Calculated properties

alpha-Al₂O₃, Mn interstitial, charge +3, 2 unpaired electrons by HSE06 hybrid DFT => on-site IFC of Mn (softest axis) 38.5 eV/Å², intermediate principal value of the onsite force-constant tensor Φii of the manganese atom 38.5 eV/Å², largest eigenvalue of the on-site force-constant matrix of Mn 44.1 eV/Å²